{"compound": "a free-standing (100) film of 6 cation layers cut from polar orthorhombic (Pca21) ZrO2", "system": "polar axis c, 1×2 cell, bare, doped with 2 Dy for Zr and 1 O vacancy per 51 Å² cell, dopants in the second cation layer", "method": "LDA on r2SCAN+rVV10 geometries", "remark": "not checked against measurements; the doped film is only metastable", "solution energy per Dy, taking up bixbyite Dy2O3 and giving off monoclinic ZrO2 [eV per Dy]": 0.290, "change in E_vac(dopant side) − E_vac(far side) due to doping [eV]": -0.35}
{"compound": "unsupported 6-cation-layer HfO2 (001) slab cleaved from the monoclinic P21/c phase", "system": "2×1 cell, bare, doped with 2 Dy for Hf and 1 O vacancy per 53 Å² cell, dopants in the second cation layer", "method": "r2SCAN+rVV10", "remark": "not checked against measurements; includes a lasting rearrangement of the host", "solution energy per Dy, taking up bixbyite Dy2O3 and giving off monoclinic HfO2 [eV per Dy]": 0.482, "change in E_vac(dopant side) − E_vac(far side) due to doping [eV]": 0.61}